trigonal CdMg2O3 [P-3m1, no. 164] / r2SCAN / total magnetic moment per atom: 0.0 μ_B/atom